{"formula": "zinc-blende SiGe", "case": "P–vacancy complex (P_Ge–V_Si), an ordered alloy, charge 0, spin 1/2, about Cs symmetry, nucleus: Ge with 3 Si at 2.41 to 2.50 Å, 3.64 Å from the atom with the most spin, mean of 2 alike", "xc": "DD-PBE0 on HSE06 geometries", "remark": "rough, as it's sensitive to the k-mesh; the isotropic part lacks core polarization", "isotropic hyperfine coupling A_iso of the ⁷³Ge nucleus [MHz]": -24.2, "⁷³Ge axial hyperfine parameter b (defined by A∥ = a + 2b) [MHz]": -1.37}